HSE06 predicts that Si on P's site in zinc-blende GaP in F-43m (remark: this charge state isn't settled) has a Si–Ga nearest-neighbour bond length for charge +1 of 2.34 Å and a distance of the Si atom from the lattice site, charge +1 of 0.05 Å. r²SCAN+rVV10 gives a Si interstitial defect in zinc-blende GaSb a Si–Ga nearest-neighbour bond length for charge +2 of 2.72 Å, a Si–Ga nearest-neighbour bond length for charge +1 of 2.63 Å, a Si–Ga nearest-neighbour bond length for charge 0 of 2.51 Å and a Si–Ga nearest-neighbour bond length for charge -1 of 2.35 Å.